r²SCAN+rVV10 predicts that 6-atom magnesium cluster on the (110) surface of tungsten (lowest flat-lying form) has a shortest Mg-Mg distance within the cluster of 3.03 Å, a shortest distance to a surface W atom of 2.78 Å, a net Bader charge on the cluster of 6.93 e, a net Hirshfeld spin moment on the cluster of 0.0 μB and an adhesion energy against the free cluster frozen in this shape (positive if bound) of 13.20 eV.
r²SCAN+rVV10 predicts that Mg_6/Gr (lowest heaped or upright form) has a shortest Mg-Mg distance within the cluster of 2.92 Å, a shortest distance to a surface C atom of 2.67 Å, a net Hirshfeld spin moment on the cluster of 1.0 μB and an adhesion energy against the free cluster frozen in this shape (positive if bound) of 1.21 eV.
r²SCAN+rVV10 predicts that Mg ad-cluster of 4 atoms on Si(111) with full H termination, one H to each top Si atom (lowest heaped or upright form) has a shortest Mg-Mg distance within the cluster of 3.03 Å, a shortest distance to a surface H atom of 3.04 Å, a net Bader charge on the cluster of 0.19 e, a net Hirshfeld spin moment on the cluster of 0.0 μB and an adhesion energy against the free cluster frozen in this shape (positive if bound) of 0.32 eV.
PBEsol predicts that Mg_3 cluster on the clean Ti-terminated TiN(111) surface (lowest flat-lying form) (remark: the slab's magnetism may be an artefact) has a shortest Mg-Mg distance within the cluster of 3.24 Å, a shortest distance to a surface Ti atom of 2.89 Å, a net Hirshfeld spin moment on the cluster of 0.0 μB and an adhesion energy against the free cluster frozen in this shape (positive if bound) of 5.84 eV.
PBEsol predicts that a supported Mg_5 cluster on bare c-TaN(100) with a distorted substrate (lowest flat-lying form) (remark: a soft, vacancy-free slab, unlike the real crystal) has a shortest Mg-Mg distance within the cluster of 3.03 Å, a shortest distance to a surface N atom of 2.15 Å, a net Hirshfeld spin moment on the cluster of 0.0 μB and an adhesion energy against the free cluster frozen in this shape (positive if bound) of 7.37 eV.
r²SCAN+rVV10 gives Mg_3 cluster on 1L-WSe2 (lowest flat-lying form) a shortest Mg-Mg distance within the cluster of 3.07 Å, a shortest distance to a surface Se atom of 2.94 Å, a net Bader charge on the cluster of 1.51 e, a net Hirshfeld spin moment on the cluster of 0.0 μB and an adhesion energy against the free cluster frozen in this shape (positive if bound) of 1.27 eV.